{"formula": "AlSb", "sg": "F-43m", "case": "Mn on Al's site", "xc": "r2SCAN+rVV10", "distance from the Mn atom to its nearest neighbour, Sb (charge 0) [Å]": 2.66, "displacement of the Mn atom from the lattice site (charge 0) [Å]": 0.05, "distance from the Mn atom to its nearest neighbour, Sb (charge -1) [Å]": 2.67, "displacement of the Mn atom from the lattice site (charge -1) [Å]": 0.06}